Simulation summary

a calculation of effective masses (r²SCAN on HSE06's structure, without spin-orbit coupling) gives MgBe3S4 (Pmn2_1) a separation ΔE between the top valence band and the next lower band at the hole band edge of 0.06 eV. r2SCAN meta-GGA gives Ba8Bi8AtCl39 (P2) a separation ΔE between the top valence band and the next lower band at the hole band edge of 0.19 eV, a smallest separation ΔE_min to the next band for near-edge hole states of 0.13 eV and an abs(Ev↑ − Ev↓) of 0.00 eV. r2SCAN meta-GGA predicts that LuYCu2O4 (R-3m) has a separation ΔE between the top valence band and the next lower band at the hole band edge of 0.02 eV. a calculation of effective masses (r²SCAN on HSE06's structure, without spin-orbit coupling) predicts that SrO (P6_3/mmc) has a separation ΔE between the top valence band and the next lower band at the hole band edge of 0.29 eV. r2SCAN meta-GGA predicts that Cs8Zn11GeS16 (P1) has a separation ΔE between the top valence band and the next lower band at the hole band edge of 1.02 eV, a smallest separation ΔE_min to the next band for near-edge hole states of 0.78 eV and an abs(Ev↑ − Ev↓) of 0.00 eV. r2SCAN meta-GGA predicts that delafossite-type NdCuO2 has a separation ΔE between the top valence band and the next lower band at the hole band edge of 0.00 eV. a calculation of effective masses (r²SCAN on HSE06's structure, without spin-orbit coupling) gives ZnSnN2 (P3m1) a separation ΔE between the top valence band and the next lower band at the hole band edge of 0.69 eV. r2SCAN meta-GGA predicts that PbSe (Cmcm) has a separation ΔE between the top valence band and the next lower band at the hole band edge of 0.84 eV. r2SCAN meta-GGA predicts that AgAl3AsPS2 (Pmc2_1) has a separation ΔE between the top valence band and the next lower band at the hole band edge of 0.09 eV, a smallest separation ΔE_min to the next band for near-edge hole states of 0.06 eV and an abs(Ev↑ − Ev↓) of 0.00 eV. a calculation of effective masses (r²SCAN on HSE06's structure, without spin-orbit coupling) gives eulytite-type Bi4Ge3O12 a separation ΔE between the top valence band and the next lower band at the hole band edge of 0.00 eV. r2SCAN meta-GGA predicts that W18O53(O2) (P-1) has a separation ΔE between the top valence band and the next lower band at the hole band edge of 0.80 eV, a smallest separation ΔE_min to the next band for near-edge hole states of 0.50 eV and an abs(Ev↑ − Ev↓) of 0.00 eV. r2SCAN meta-GGA gives LiPtAsS2 (P2_1) a separation ΔE between the top valence band and the next lower band at the hole band edge of 0.03 eV.